| formula | space group | system | theory | remark | energy of adsorption per hydrogen atom from 1/2 H2, negative when bound, neglecting zero-point vibrations [eV] |
|---|---|---|---|---|---|
| NiSi | Pnma | free-standing (010) nanofilm (thickness 3 nm), thickness: 18 atomic layers, adsorbate: H (ordered, top side only), coverage: 3.5 atoms/nm² | RPBE on rescaled r2SCAN geometries | not checked against measurements | -0.36 |